When YScSi2 in Amm2 (cell parameters taken from YScGe2) is calculated with HSE06 hybrid DFT, the wavenumber of the lowest-lying optical phonon at the Brillouin zone centre (negative if imaginary) is 168.0 cm⁻¹. When CsLi2Sb in Pmmn is calculated with DFT (PBEsol), the wavenumber of the lowest-lying optical phonon at the Brillouin zone centre (negative if imaginary) is 31.82 cm⁻¹. We ran DFT (PBEsol) on SrCu4P2 in R-3m and found that its wavenumber of the lowest-lying optical phonon at the Brillouin zone centre (negative if imaginary) is 83.77 cm⁻¹. When Ta2InC in R3m is calculated with DFT (PBEsol), the wavenumber of the lowest-lying optical phonon at the Brillouin zone centre (negative if imaginary) is 80.67 cm⁻¹. We ran GFN1-xTB (tight binding) on c-BN (sheared by +4.5% between the [110] and [001] axes) and found that its wavenumber of the lowest-lying optical phonon at the Brillouin zone centre (negative if imaginary) is 955.2 cm⁻¹. We ran DFT (PBEsol) on NaH3N3C3O3Cl in R3m (biaxial ε∥ = -0.75%, (0001) plane) and found that its wavenumber of the lowest-lying optical phonon at the Brillouin zone centre (negative if imaginary) is 48.91 cm⁻¹, its mean clamped-ion dielectric constant is 2.351, its static refractive index n(0) averaged over directions is 1.533 and its refractive index difference ne − no is -0.254. When HfNb4 in C2/m is calculated with HSEsol, the wavenumber of the lowest-lying optical phonon at the Brillouin zone centre (negative if imaginary) is 20.24 cm⁻¹. When BaPdCuAl in R3m is calculated with PET-OMat-S (machine-learned potential), the wavenumber of the lowest-lying optical phonon at the Brillouin zone centre (negative if imaginary) is 52.98 cm⁻¹. When NaHf2N3 in P-3m1 is calculated with HSE06 hybrid DFT, the wavenumber of the lowest-lying optical phonon at the Brillouin zone centre (negative if imaginary) is 70.37 cm⁻¹. We ran DFT (PBEsol) on Na3AsSe4 in I-43m and found that its wavenumber of the lowest-lying optical phonon at the Brillouin zone centre (negative if imaginary) is 52.38 cm⁻¹. When Fe2Ni2Al in R-3m is calculated with HSE06 hybrid DFT (remark: doubtful: the k-mesh, or the interpolation on it, may be too coarse), the wavenumber of the lowest-lying optical phonon at the Brillouin zone centre (negative if imaginary) is -178.5 cm⁻¹. We ran DFT (PBEsol) on Zr6Ga2Al in P-62m and found that its wavenumber of the lowest-lying optical phonon at the Brillouin zone centre (negative if imaginary) is 90.26 cm⁻¹, its ρab (phonon-limited, 300 K) is 173.2 μΩ·cm, its phonon contribution to the c-axis resistivity at 300 K is 56.80 μΩ·cm, its e-ph coupling constant is 0.660 and its electronic mean free path at T = 300 K is 1.605 nm. We ran r2SCAN meta-GGA on Pb3HgSTe3 in Amm2 and found that its wavenumber of the lowest-lying optical phonon at the Brillouin zone centre (negative if imaginary) is 26.01 cm⁻¹, its lattice thermal conductivity (κxx + κyy + κzz)/3 at 300 K is 0.580 W/m·K and its Tr(κL)/3 at 300 K with zero isotopic mass variance is 0.582 W/m·K. When Ca4GeS5 in I4 is calculated with r2SCAN meta-GGA, the wavenumber of the lowest-lying optical phonon at the Brillouin zone centre (negative if imaginary) is 48.08 cm⁻¹. We ran MACE-MPA-0 (machine-learned potential) on HfAlSe in P4/nmm and found that its wavenumber of the lowest-lying optical phonon at the Brillouin zone centre (negative if imaginary) is 72.38 cm⁻¹. When Ca2Rh2Zn in Immm is calculated with HSE06 hybrid DFT, the wavenumber of the lowest-lying optical phonon at the Brillouin zone centre (negative if imaginary) is 103.8 cm⁻¹.